Computed values

HSEsol gives sinoite (Si2N2O) (at 16 GPa) a calculated Eg of 7.19 eV. HSE06@PBE gives BaMgSe2 (space group R-3m) (at 6 GPa) a calculated Eg of 2.31 eV. vdW-DF-cx predicts that CdBa2TeS6 (space group I4/m) has a calculated Eg of 0.00 eV. LDA predicts that Ge2SeTe (space group P4/mmm) (at 2 GPa) has a calculated Eg of 0.00 eV. In the lab, BaTiO3 (P4mm) shows a band gap of 3.2 eV (undoped). GW (G0W0 from PBE) predicts that tetragonal BaTiO3 (space group P4mm) (at 8 GPa) has a calculated Eg of 3.29 eV. HSE06 gives HfSSe (space group P3m1) a calculated Eg of 1.25 eV. HSEsol gives FeRbCl3 (space group P63/mmc) ((0001) biaxial strain, ε∥ = +2%, ε⊥ = 0) a calculated Eg of 2.88 eV. HSE06@PBE gives KRbS3 (space group Cmc21) (+1.5% uniaxial deformation along [001]) a calculated Eg of 2.38 eV. PW91 predicts that layered perovskite RuSr2O4 (under biaxial strain of +3% in the (100) plane) has a calculated Eg of 0.00 eV. PBEsol predicts that Al6Cu2Rh (space group C2/m) has a calculated Eg of 0.00 eV. r²SCANh predicts that CuNaTe (space group P4/nmm) has a calculated Eg of 1.78 eV. GW (G0W0 from PBE) predicts that WMoSSe3 (space group P3m1) (remark: doubtful) has a calculated Eg of 1.33 eV. When PbGeO3 (phase not stated) is measured, the optical gap is 3.94 eV (powder, nanostructure, flower-like microstructures of nanorods 100-300 nm wide, optical absorption edge). HSE06 predicts that cubic perovskite PbGeO3 has a calculated Eg of 0.92 eV. HSE06 predicts that a 2D sheet of GeScSbTe4 has a calculated Eg of 1.06 eV. PBEsol gives Na2H2AsI (space group Pm) a calculated Eg of 0.15 eV. HSE06@PBE predicts that ZnCl2 (space group Pnnm) has a calculated Eg of 4.69 eV.